single Cu adatom at an W-substituted B-type step of Cu(111), with every second edge atom replaced by W
functional: DFT-PBEsol
remark: the same calculation in r2SCAN+rVV10 missed its lab check on barriers; the adatom is partly embedded, or the surface buckles under it; the added element's arrangement is assumed
step-edge diffusion barrier (hopping along the step's foot): 0.555 eV